Computed values

We ran PBE on the (010) face of FeB-type titanium monosilicide in #62 (slab thickness = 5.4 Å) and found that its mean density of states in a window of roughly ±0.2 eV centred on EF is 0.604 states/eV per atom.

When the (11-20) face of Al2 Ga1 Ni2 in #156 (slab thickness = 4.0 Å) is calculated with LDA (remark: doubtful), the mean density of states in a window of roughly ±0.2 eV centred on EF is 0.691 states/eV per atom.

We ran PBE on the (10-10) surface of TaN in P-62m (7.5 Å film) and found that its mean density of states in a window of roughly ±0.2 eV centred on EF is 0.374 states/eV per atom.

We ran LDA on the (0001) face of Cr1 N3 Sr3 in #176 (slab thickness = 13.0 Å) (remark: doubtful: a reported test of magnetic order or of stability may not show what is said of it) and found that its mean density of states in a window of roughly ±0.2 eV centred on EF is 0.250 states/eV per atom.